First-principles data

low quartz (silicon dioxide) by LAK → E − E(P6422) -11.58 meV per atom